First-principles data

isolated neutral H–Ir diatomic system, lowest state found, φ defined by V(r) = (Z_1Z_2e²/4πε_0r)φ(r) | scalar-relativistic r2SCAN (remark: not checked against measurements) | Coulomb screening factor for atoms 0.07 Å apart 0.527 | Coulomb screening factor for atoms 0.1 Å apart 0.428 | Coulomb screening factor for atoms 0.125 Å apart 0.366 | Coulomb screening factor for atoms 0.15 Å apart 0.314 | Coulomb screening factor for atoms 0.2 Å apart 0.232 | Coulomb screening factor for atoms 0.25 Å apart 0.177
isolated neutral Na–Si diatomic system, lowest state found, φ defined by V(r) = (Z_1Z_2e²/4πε_0r)φ(r) | scalar-relativistic r2SCAN (remark: not checked against measurements) | Coulomb screening factor for atoms 2.4 Å apart -0.00148
isolated neutral V–Hg diatomic system, lowest state found, φ defined by V(r) = (Z_1Z_2e²/4πε_0r)φ(r) | scalar-relativistic r2SCAN (remark: not checked against measurements) | Coulomb screening factor for atoms 0.7 Å apart 0.0198 | Coulomb screening factor for atoms 0.8 Å apart 0.0133 | Coulomb screening factor for atoms 0.9 Å apart 0.00916
isolated neutral Ca–Ge diatomic system, lowest state found, φ defined by V(r) = (Z_1Z_2e²/4πε_0r)φ(r) | scalar-relativistic r2SCAN (remark: not checked against measurements) | Coulomb screening factor for atoms 0.5 Å apart 0.0639 | Coulomb screening factor for atoms 0.6 Å apart 0.0416 | Coulomb screening factor for atoms 0.7 Å apart 0.0288 | Coulomb screening factor for atoms 0.8 Å apart 0.0210 | Coulomb screening factor for atoms 0.9 Å apart 0.0156 | Coulomb screening factor for atoms 1 Å apart 0.0114
isolated neutral Fe–Au diatomic system, lowest state found, φ defined by V(r) = (Z_1Z_2e²/4πε_0r)φ(r) | scalar-relativistic r2SCAN (remark: not checked against measurements) | Coulomb screening factor for atoms 0.8 Å apart 0.0116 | Coulomb screening factor for atoms 0.9 Å apart 0.00777 | Coulomb screening factor for atoms 1 Å apart 0.00530 | Coulomb screening factor for atoms 1.1 Å apart 0.00366 | Coulomb screening factor for atoms 1.2 Å apart 0.00255 | Coulomb screening factor for atoms 1.3 Å apart 0.00175
isolated neutral He–Re diatomic system, lowest state found, φ defined by V(r) = (Z_1Z_2e²/4πε_0r)φ(r) | scalar-relativistic r2SCAN (remark: not checked against measurements; lacks spin-orbit coupling, which matters here) | Coulomb screening factor for atoms 3.25 Å apart 8.17e-05
isolated neutral Ar–As diatomic system, lowest state found, φ defined by V(r) = (Z_1Z_2e²/4πε_0r)φ(r) | scalar-relativistic r2SCAN (remark: not checked against measurements) | Coulomb screening factor for atoms 1.1 Å apart 0.00939 | Coulomb screening factor for atoms 1.2 Å apart 0.00683 | Coulomb screening factor for atoms 1.3 Å apart 0.00494 | Coulomb screening factor for atoms 1.4 Å apart 0.00357 | Coulomb screening factor for atoms 1.5 Å apart 0.00259 | Coulomb screening factor for atoms 1.6 Å apart 0.00190
isolated neutral Rb–Re diatomic system, lowest state found, φ defined by V(r) = (Z_1Z_2e²/4πε_0r)φ(r) | scalar-relativistic r2SCAN (remark: not checked against measurements) | Coulomb screening factor for atoms 0.35 Å apart 0.0825 | Coulomb screening factor for atoms 0.4 Å apart 0.0647 | Coulomb screening factor for atoms 0.45 Å apart 0.0514 | Coulomb screening factor for atoms 0.5 Å apart 0.0406 | Coulomb screening factor for atoms 0.6 Å apart 0.0256 | Coulomb screening factor for atoms 0.7 Å apart 0.0170
isolated neutral C–Pd diatomic system, lowest state found, φ defined by V(r) = (Z_1Z_2e²/4πε_0r)φ(r) | scalar-relativistic r2SCAN (remark: not checked against measurements) | Coulomb screening factor for atoms 0.45 Å apart 0.0872 | Coulomb screening factor for atoms 0.5 Å apart 0.0723 | Coulomb screening factor for atoms 0.6 Å apart 0.0492 | Coulomb screening factor for atoms 0.7 Å apart 0.0316 | Coulomb screening factor for atoms 0.8 Å apart 0.0198 | Coulomb screening factor for atoms 0.9 Å apart 0.0122
an isolated pair of neutral Zn and Sn atoms, lowest electronic state found, the interaction energy over the bare nuclei's repulsion | scalar-relativistic r2SCAN (remark: not checked against measurements) | Coulomb screening factor for atoms 0.7 Å apart 0.0225 | Coulomb screening factor for atoms 0.8 Å apart 0.0159 | Coulomb screening factor for atoms 0.9 Å apart 0.0113 | Coulomb screening factor for atoms 1 Å apart 0.00781 | Coulomb screening factor for atoms 1.1 Å apart 0.00535 | Coulomb screening factor for atoms 1.2 Å apart 0.00368
an isolated pair of neutral Al and Sn atoms, lowest electronic state found, the interaction energy over the bare nuclei's repulsion | scalar-relativistic r2SCAN (remark: not checked against measurements; the basis may hold a barely bound electron too tightly) | Coulomb screening factor for atoms 0.4 Å apart 0.0989
an isolated pair of neutral Co and Bi atoms, lowest electronic state found, the interaction energy over the bare nuclei's repulsion | scalar-relativistic r2SCAN (remark: not checked against measurements) | Coulomb screening factor for atoms 0.35 Å apart 0.0863 | Coulomb screening factor for atoms 0.4 Å apart 0.0676 | Coulomb screening factor for atoms 0.45 Å apart 0.0539 | Coulomb screening factor for atoms 0.5 Å apart 0.0432 | Coulomb screening factor for atoms 0.6 Å apart 0.0276 | Coulomb screening factor for atoms 0.7 Å apart 0.0180
isolated neutral Pb–Bi diatomic system, lowest state found, φ defined by V(r) = (Z_1Z_2e²/4πε_0r)φ(r) | scalar-relativistic r2SCAN (remark: not checked against measurements) | Coulomb screening factor for atoms 1 Å apart 0.00465 | Coulomb screening factor for atoms 1.1 Å apart 0.00327
isolated neutral Cl–Ir diatomic system, lowest state found, φ defined by V(r) = (Z_1Z_2e²/4πε_0r)φ(r) | scalar-relativistic r2SCAN (remark: not checked against measurements; lacks spin-orbit coupling, which matters here) | Coulomb screening factor for atoms 1 Å apart 0.00691 | Coulomb screening factor for atoms 1.1 Å apart 0.00463 | Coulomb screening factor for atoms 1.2 Å apart 0.00307 | Coulomb screening factor for atoms 1.3 Å apart 0.00197 | Coulomb screening factor for atoms 1.4 Å apart 0.00120 | Coulomb screening factor for atoms 1.5 Å apart 0.000647
isolated neutral Ne–Cl diatomic system, lowest state found, φ defined by V(r) = (Z_1Z_2e²/4πε_0r)φ(r) | scalar-relativistic r2SCAN (remark: not checked against measurements) | Coulomb screening factor for atoms 0.125 Å apart 0.448 | Coulomb screening factor for atoms 0.15 Å apart 0.396 | Coulomb screening factor for atoms 0.2 Å apart 0.311 | Coulomb screening factor for atoms 0.25 Å apart 0.245 | Coulomb screening factor for atoms 0.3 Å apart 0.195 | Coulomb screening factor for atoms 0.35 Å apart 0.160
isolated neutral F–Hf diatomic system, lowest state found, φ defined by V(r) = (Z_1Z_2e²/4πε_0r)φ(r) | scalar-relativistic r2SCAN (remark: not checked against measurements) | Coulomb screening factor for atoms 0.2 Å apart 0.218 | Coulomb screening factor for atoms 0.25 Å apart 0.166 | Coulomb screening factor for atoms 0.3 Å apart 0.129 | Coulomb screening factor for atoms 0.35 Å apart 0.100 | Coulomb screening factor for atoms 0.4 Å apart 0.0785 | Coulomb screening factor for atoms 0.45 Å apart 0.0625
isolated neutral O–Ba diatomic system, lowest state found, φ defined by V(r) = (Z_1Z_2e²/4πε_0r)φ(r) | scalar-relativistic r2SCAN (remark: not checked against measurements) | Coulomb screening factor for atoms 1.1 Å apart 0.00615 | Coulomb screening factor for atoms 1.2 Å apart 0.00345 | Coulomb screening factor for atoms 1.3 Å apart 0.00164 | Coulomb screening factor for atoms 1.4 Å apart 0.000409 | Coulomb screening factor for atoms 1.5 Å apart -0.000429 | Coulomb screening factor for atoms 1.6 Å apart -0.00101
isolated neutral Na–Ar diatomic system, lowest state found, φ defined by V(r) = (Z_1Z_2e²/4πε_0r)φ(r) | scalar-relativistic r2SCAN (remark: not checked against measurements) | Coulomb screening factor for atoms 0.125 Å apart 0.442 | Coulomb screening factor for atoms 0.15 Å apart 0.389 | Coulomb screening factor for atoms 0.2 Å apart 0.303 | Coulomb screening factor for atoms 0.25 Å apart 0.238 | Coulomb screening factor for atoms 0.3 Å apart 0.191 | Coulomb screening factor for atoms 0.35 Å apart 0.159
isolated neutral Ca–Zn diatomic system, lowest state found, φ defined by V(r) = (Z_1Z_2e²/4πε_0r)φ(r) | scalar-relativistic r2SCAN (remark: not checked against measurements) | Coulomb screening factor for atoms 0.5 Å apart 0.0646 | Coulomb screening factor for atoms 0.6 Å apart 0.0408 | Coulomb screening factor for atoms 0.7 Å apart 0.0271 | Coulomb screening factor for atoms 0.8 Å apart 0.0190 | Coulomb screening factor for atoms 0.9 Å apart 0.0137 | Coulomb screening factor for atoms 1 Å apart 0.0100
isolated neutral Fe–Ag diatomic system, lowest state found, φ defined by V(r) = (Z_1Z_2e²/4πε_0r)φ(r) | scalar-relativistic r2SCAN (remark: not checked against measurements) | Coulomb screening factor for atoms 2.2 Å apart -0.000129
isolated neutral Si–Hf diatomic system, lowest state found, φ defined by V(r) = (Z_1Z_2e²/4πε_0r)φ(r) | scalar-relativistic r2SCAN (remark: not checked against measurements) | Coulomb screening factor for atoms 0.6 Å apart 0.0323 | Coulomb screening factor for atoms 0.7 Å apart 0.0221 | Coulomb screening factor for atoms 0.8 Å apart 0.0158
isolated neutral Mg–Kr diatomic system, lowest state found, φ defined by V(r) = (Z_1Z_2e²/4πε_0r)φ(r) | scalar-relativistic r2SCAN (remark: not checked against measurements) | Coulomb screening factor for atoms 0.5 Å apart 0.0729 | Coulomb screening factor for atoms 0.6 Å apart 0.0511 | Coulomb screening factor for atoms 0.7 Å apart 0.0352 | Coulomb screening factor for atoms 0.8 Å apart 0.0250 | Coulomb screening factor for atoms 0.9 Å apart 0.0185 | Coulomb screening factor for atoms 1 Å apart 0.0142
isolated neutral P–K diatomic system, lowest state found, φ defined by V(r) = (Z_1Z_2e²/4πε_0r)φ(r) | scalar-relativistic r2SCAN (remark: not checked against measurements) | Coulomb screening factor for atoms 0.15 Å apart 0.370 | Coulomb screening factor for atoms 0.2 Å apart 0.283 | Coulomb screening factor for atoms 0.25 Å apart 0.224 | Coulomb screening factor for atoms 0.3 Å apart 0.185 | Coulomb screening factor for atoms 0.35 Å apart 0.153 | Coulomb screening factor for atoms 0.4 Å apart 0.124
an isolated pair of neutral Cl and Ta atoms, lowest electronic state found, the interaction energy over the bare nuclei's repulsion | scalar-relativistic r2SCAN (remark: not checked against measurements) | Coulomb screening factor for atoms 0.3 Å apart 0.122 | Coulomb screening factor for atoms 0.35 Å apart 0.0948 | Coulomb screening factor for atoms 0.4 Å apart 0.0750 | Coulomb screening factor for atoms 0.45 Å apart 0.0594 | Coulomb screening factor for atoms 0.5 Å apart 0.0472 | Coulomb screening factor for atoms 0.6 Å apart 0.0309
isolated neutral V–Ru diatomic system, lowest state found, φ defined by V(r) = (Z_1Z_2e²/4πε_0r)φ(r) | scalar-relativistic r2SCAN (remark: not checked against measurements) | Coulomb screening factor for atoms 0.6 Å apart 0.0392 | Coulomb screening factor for atoms 0.7 Å apart 0.0253 | Coulomb screening factor for atoms 0.8 Å apart 0.0160
isolated neutral Be–Tl diatomic system, lowest state found, φ defined by V(r) = (Z_1Z_2e²/4πε_0r)φ(r) | scalar-relativistic r2SCAN (remark: not checked against measurements; lacks spin-orbit coupling, which matters here) | Coulomb screening factor for atoms 1.3 Å apart 0.00403 | Coulomb screening factor for atoms 1.4 Å apart 0.00289 | Coulomb screening factor for atoms 1.5 Å apart 0.00204 | Coulomb screening factor for atoms 1.6 Å apart 0.00140 | Coulomb screening factor for atoms 1.8 Å apart 0.000602 | Coulomb screening factor for atoms 2 Å apart 8.87e-05
isolated neutral Ag–Ba diatomic system, lowest state found, φ defined by V(r) = (Z_1Z_2e²/4πε_0r)φ(r) | scalar-relativistic r2SCAN (remark: not checked against measurements) | Coulomb screening factor for atoms 0.8 Å apart 0.0151 | Coulomb screening factor for atoms 0.9 Å apart 0.0107 | Coulomb screening factor for atoms 1 Å apart 0.00744 | Coulomb screening factor for atoms 1.1 Å apart 0.00515 | Coulomb screening factor for atoms 1.2 Å apart 0.00359 | Coulomb screening factor for atoms 1.3 Å apart 0.00252
an isolated pair of neutral Hf and W atoms, lowest electronic state found, the interaction energy over the bare nuclei's repulsion | scalar-relativistic r2SCAN (remark: not checked against measurements; lacks spin-orbit coupling, which matters here) | Coulomb screening factor for atoms 1.8 Å apart 2.16e-05 | Coulomb screening factor for atoms 2 Å apart -5.64e-05 | Coulomb screening factor for atoms 2.2 Å apart -8.37e-05
an isolated pair of neutral N and Rb atoms, lowest electronic state found, the interaction energy over the bare nuclei's repulsion | scalar-relativistic r2SCAN (remark: not checked against measurements) | Coulomb screening factor for atoms 1 Å apart 0.0115 | Coulomb screening factor for atoms 1.1 Å apart 0.00757 | Coulomb screening factor for atoms 1.2 Å apart 0.00498 | Coulomb screening factor for atoms 1.3 Å apart 0.00332 | Coulomb screening factor for atoms 1.4 Å apart 0.00225 | Coulomb screening factor for atoms 1.5 Å apart 0.00157
isolated neutral H–Cr diatomic system, lowest state found, φ defined by V(r) = (Z_1Z_2e²/4πε_0r)φ(r) | scalar-relativistic r2SCAN (remark: not checked against measurements) | Coulomb screening factor for atoms 1.2 Å apart -0.000907 | Coulomb screening factor for atoms 1.3 Å apart -0.00464
an isolated pair of neutral He and Ta atoms, lowest electronic state found, the interaction energy over the bare nuclei's repulsion | scalar-relativistic r2SCAN (remark: not checked against measurements; lacks spin-orbit coupling, which matters here) | Coulomb screening factor for atoms 1.2 Å apart 0.00477 | Coulomb screening factor for atoms 1.3 Å apart 0.00322 | Coulomb screening factor for atoms 1.4 Å apart 0.00216 | Coulomb screening factor for atoms 1.5 Å apart 0.00147 | Coulomb screening factor for atoms 1.6 Å apart 0.00101 | Coulomb screening factor for atoms 1.8 Å apart 0.000549
an isolated pair of neutral Ti atoms, lowest electronic state found, the interaction energy over the bare nuclei's repulsion | scalar-relativistic r2SCAN (remark: not checked against measurements) | Coulomb screening factor for atoms 0.5 Å apart 0.0675 | Coulomb screening factor for atoms 0.6 Å apart 0.0461 | Coulomb screening factor for atoms 0.7 Å apart 0.0293